Calculated properties

Me-amd loss from adsorbed Al(Me-amd)(CH3) on Al-terminated NiAl(100), giving adsorbed Al(CH3) and adsorbed Me-amd, Me-amd: N,N'-dimethylacetamidinate by r2SCAN+rVV10//rev-vdW-DF2 (remark: this method puts whole depositions too far uphill) → reaction energy for separately adsorbed reactants and products -0.13 eV
vacancy-compensated Zn-doped Hf0.5Zr0.5O2 (monoclinic, P21/c) with 3.12% Zn on cation sites and 1.56% vacancies on O sites, lattice-matched to the polar phase's (001) plane under +2% biaxial strain, own minimum-energy orientation, cation disorder from a single Zr16Hf15ZnO63 SQS by r2SCAN+rVV10 → average bond length lav of Zn 2.108 Å
vacancy-compensated Sc-doped HfO2 (monoclinic, P21/c) with 6.25% Sc on cation sites and 1.56% vacancies on O sites, lattice-matched to the polar phase's (001) plane under 0% biaxial strain, own minimum-energy orientation, cation disorder from a single Hf30Sc2O63 SQS by DFT-LDA (remark: not checked against measurements) → computed band-gap energy (counting any defect levels) 3.62 eV
vapor-phase oxidative addition (OA) step Ru(PF3)4 + HCl → RuHCl(PF3)4 by PW6B95-D3(BJ)//ωB97X-D3(BJ) (remark: the same calculation in ωB97M-V missed its lab check on transition metals' reaction enthalpies) → ΔrH(298 K) -164.8 kJ mol⁻¹
SiO2 on (11-20) 4H-SiC, added Si atom (bonded to 2 O at 1.60 to 1.77 Å and 2 C at 1.71 to 1.89 Å; 0.3 Å into the 4H-SiC from the interface) at Si on C's site (charge +2; 0.3 Å into the 4H-SiC from the interface) in a stack by PBEsol ΔSCF on HSE06 geometries (remark: atoms' shifts narrowly missed their lab check; one small model of the interface; includes a wider rearrangement of the stack; atoms move off their sites; the frozen core made Si's shifts 12% too large in test molecules) → ΔEB(Si 2p) relative to the mean EB inside the 4H-SiC without the defect 1.45 eV, Si 2p core-level shift in the initial-state approximation, relative to the average for atoms inside the 4H-SiC in the absence of the defect 1.10 eV, core-hole screening component of the silicon 2p XPS shift from the mean peak position inside the 4H-SiC without the defect 0.35 eV
NiSi (nickel monosilicide) (Pnma), indium atoms randomly occupying silicon lattice sites, 12.0 defects per 100 lattice sites, i.e. 24% of the Si sublattice, static lattice, directionally averaged by r2SCAN + Kubo-Greenwood on PBEsol geometries (remark: a cell changed shape, which a film might not allow) → electrical resistivity in the T → 0 limit 54.7 micro-ohm cm, residual resistivity per unit defect concentration 4.6 μΩ cm per % of sites
Cu (copper) (Fm-3m), P atom adsorption on the (100) surface, surface: vicinal (9 -1 1), unreconstructed, step direction: [011], terrace width: 11.4 Å, coverage: 1 P per 7.6 Å of step, site: terrace center, Cu neighbors: 4 (terrace) by DFT (PBEsol) (remark: converged only to about 0.04 eV) → change in work function (Φ − Φ_clean) 0.20 eV
CH3 adsorbed on Rh(111) precovered with 1.9 (MeCp) per nm², 1.57 nm² cell by optB88-vdW//rev-vdW-DF2 (remark: the same calculation in rev-vdW-DF2 missed its lab check on clean surfaces) → adsorption energy E_ads (negative = bound) -2.01 eV